HfZrPtSe6 (P3m1), +3.38% shear strain between [11-20] and [1-100] by optB88-vdW => total energy per atom referenced to zero strain 4.031 meV per atom, σ_shear 1.550 GPa
β-strontium cyanamide, +3.6% shear, axes [11-20] and [0001] by PET-MAD-S 1.6 (machine-learned potential) => total energy per atom referenced to zero strain 0.306 meV per atom, σ_shear 0.145 GPa
CdMg3ZnS2Te3 (No. 8), (001) biaxial strain, ε = -1.6% by PBEsol => total energy per atom referenced to zero strain 2.575 meV per atom, mean biaxial stress (tension positive) -0.934 GPa
Ra2AsI (No. 166), uniaxial [11-20] strain of -1% by r2SCAN+D3(BJ) => total energy per atom referenced to zero strain 0.463 meV per atom, σ (uniaxial, tension positive) -0.327 GPa
HfZrS2Te2 (Cm), +1% biaxial strain in the (100) plane by r2SCAN+D3(BJ) => total energy per atom referenced to zero strain 1.787 meV per atom, mean biaxial stress (tension positive) 1.110 GPa
cubic boron arsenide, ε = +1.6% along [110], all other strain components zero by r2SCAN => total energy per atom referenced to zero strain 3.495 meV per atom, σ (uniaxial, tension positive) 5.111 GPa
In2AlBN4 (I-4), -1% uniaxial strain along [110] by r2SCAN => total energy per atom referenced to zero strain 1.015 meV per atom, σ (uniaxial, tension positive) -2.748 GPa
ordered Sn0.25Si0.75 (No. 156), (0001) biaxial strain, ε = +0.75% by PBEsol => total energy per atom referenced to zero strain 1.281 meV per atom, mean biaxial stress (tension positive) 1.268 GPa
ordered Mg0.75Cd0.25S (No. 215), uniaxial [001] strain of -1.5% by PET-OMAD-S (machine-learned potential) => total energy per atom referenced to zero strain 0.416 meV per atom, σ (uniaxial, tension positive) -0.380 GPa
sodium platinum selenide (Na2PtSe2) (No. 36), uniaxial [010] strain of +1.2% by PBEsol => total energy per atom referenced to zero strain 0.332 meV per atom, σ (uniaxial, tension positive) 0.396 GPa
L10 NiFe (No. 123), uniaxial [100] strain of +3% by HSE06 (remark: doubtful) => total energy per atom referenced to zero strain 8.586 meV per atom
ordered BaS0.25Se0.75 (No. 65), (100) biaxial strain, ε = +1.2% by r2SCAN => total energy per atom referenced to zero strain 2.410 meV per atom, mean biaxial stress (tension positive) 0.885 GPa
ZnO (zinc oxide) (No. 160), uniaxial [0001] strain of +3% by PBEsol => total energy per atom referenced to zero strain 4.672 meV per atom, σ (uniaxial, tension positive) 4.918 GPa
rock-salt lead selenide, +3% shear, axes [110] and [001] by r2SCAN => total energy per atom referenced to zero strain 1.514 meV per atom, σ_shear 0.549 GPa
SiGe (R-3m), +3% biaxial strain in the (11-20) plane, other dimensions held by r2SCAN => total energy per atom referenced to zero strain 23.98 meV per atom, mean biaxial stress (tension positive) 5.595 GPa
K4SeSO6 (No. 156), (0001) biaxial strain, ε = -1% by MS0 => total energy per atom referenced to zero strain 0.983 meV per atom, mean biaxial stress (tension positive) -0.644 GPa
Ga2CS (No. 122), (100) biaxial strain, ε = -1.2% by r2SCAN => total energy per atom referenced to zero strain 2.799 meV per atom, mean biaxial stress (tension positive) -2.406 GPa
Cd6Te5Se (Cm), +0.75% biaxial strain in the (010) plane by r2SCAN => total energy per atom referenced to zero strain 0.753 meV per atom, mean biaxial stress (tension positive) 0.474 GPa
scheelite-type ScVO4 (I41/a), +1% biaxial strain in the (110) plane by r2SCAN => total energy per atom referenced to zero strain 1.088 meV per atom, mean biaxial stress (tension positive) 1.678 GPa
cobalt nickel silicide (CoNi3Si8) (No. 221), uniaxial [110] strain of -2.25% by GFN1-xTB (tight binding) => total energy per atom referenced to zero strain 1.488 meV per atom, σ (uniaxial, tension positive) -1.482 GPa
GaAlAsSb (No. 25), (001) biaxial strain, ε = -0.8% by SG4 => total energy per atom referenced to zero strain 1.030 meV per atom, mean biaxial stress (tension positive) -0.760 GPa
GeSi2 (No. 119), uniaxial [001] strain of -2.4% by LDA => total energy per atom referenced to zero strain 4.165 meV per atom, σ (uniaxial, tension positive) -2.598 GPa
chalcopyrite CuBSe2 (No. 122), -4.5% (100) biaxial strain, out-of-plane dimension fixed by LDA => total energy per atom referenced to zero strain 55.11 meV per atom, mean biaxial stress (tension positive) -13.29 GPa
tetragonal scheelite bismuth vanadate (No. 88), (001) biaxial strain, ε = +2% by SG4 => total energy per atom referenced to zero strain 6.238 meV per atom, mean biaxial stress (tension positive) 4.072 GPa
indium gallium aluminum arsenide (InGa2Al3As6) (No. 156), (0001) biaxial strain, ε = +4.5% by r2SCAN+D3(BJ)-ATM => total energy per atom referenced to zero strain 45.30 meV per atom, mean biaxial stress (tension positive) 6.354 GPa
Na3TeF (No. 221), uniaxial [111] strain of +2.4% by PBEsol => total energy per atom referenced to zero strain 1.828 meV per atom, σ (uniaxial, tension positive) 1.190 GPa
In4GaP3As2 (No. 160), uniaxial [11-20] strain of -1.5% by PBEsol => total energy per atom referenced to zero strain 1.506 meV per atom, σ (uniaxial, tension positive) -1.287 GPa
MgTe (magnesium telluride) (No. 216), uniaxial [001] strain of -2.4% by PBEsol => total energy per atom referenced to zero strain 1.132 meV per atom, σ (uniaxial, tension positive) -0.434 GPa
ordered Ga0.25Al0.75N (No. 166), -3% (0001) biaxial strain, out-of-plane dimension fixed by PET-MAD-S 1.6 (machine-learned potential) => total energy per atom referenced to zero strain 34.27 meV per atom, mean biaxial stress (tension positive) -23.10 GPa
MoPt (Pmma), +0.5% uniaxial strain along [001] by PET-MAD-S 1.6 (machine-learned potential) => total energy per atom referenced to zero strain 0.462 meV per atom, σ (uniaxial, tension positive) 1.949 GPa
lithium copper gallium selenide (LiCuGa2Se4) (No. 82), ε = +1.5% along [110], all other strain components zero by PBEsol => total energy per atom referenced to zero strain 1.355 meV per atom, σ (uniaxial, tension positive) 1.297 GPa
In4N2PSb (No. 156), (0001) biaxial strain, ε = -3% by r2SCAN (remark: doubtful) => total energy per atom referenced to zero strain 14.71 meV per atom